{"compound": "VGeO4", "space_group": "I4_1md, No. 109", "method": "LDA+U", "net spin moment [Bohr magnetons per atom]": 0.17}
{"compound": "(110)-oriented HfMnIr2 surface", "space_group": "Fm-3m, No. 225", "system": "4.4 Å film", "method": "r²SCAN+rVV10", "net spin moment [Bohr magnetons per atom]": 1.15}
{"compound": "(001)-oriented Ru5Ir6Co surface", "space_group": "Immm, No. 71", "system": "5.7 Å film", "method": "GGA-PBEsol", "net spin moment [Bohr magnetons per atom]": 0.14}
{"compound": "(001)-oriented Ir3Co4 surface", "space_group": "P-1, No. 2", "system": "11.6 Å film", "method": "HSE06", "remark": "doubtful: the cells may be in different spin or electronic states, so their differences needn't come from the stated change", "net spin moment [Bohr magnetons per atom]": 1.61}